First-principles data

We ran rigid-ion Morse (force field) on Mg₂SiO₄ (P3̄m1) (at 7.5 GPa) and found that its H − H(Pnma) is 72.88 meV per atom.